First-principles data

At the r2SCAN+D3(BJ) level, TaOBr2I (C2/m) (remark: doubtful) shows a me* of 2.77 mₑ.

At the LDA level, tetragonal In2GeF4 (No. 139) shows a me* of 0.23 mₑ.

At the HSE06+D3(BJ) level, triclinic C40H42 (No. 2) shows a me* of 3.17 mₑ.

At the r2SCAN level, monoclinic CuH3NBr (No. 4) shows a me* of 0.35 mₑ.

According to SCAN, orthorhombic Cs2GeClBr3 (No. 71) (ε_biax = -1% in the (001) plane) has a me* of 0.18 mₑ.

At the TM level, cubic GeTiO3 shows a me* of 0.28 mₑ.

According to SCAN, tetragonal TaPbNO2 (No. 123) (fixed BaTaNO2 cell) (remark: doubtful) has a me* of 0.51 mₑ.

According to HSE06+D3(BJ), C6HF5O (Cc) has a me* of 0.64 mₑ.